DFT-r2SCAN predicts that Cr on Al's site at the superlattice intrinsic stacking fault on (111) in Al3Sc (Pm-3m) (with a shift of 1/3[-1-12]) has a magnetic moment of the chromium atom on the lattice site closest to the fault of 3.46 μ_B and a magnetic moment of Cr far from the fault of 3.56 μ_B.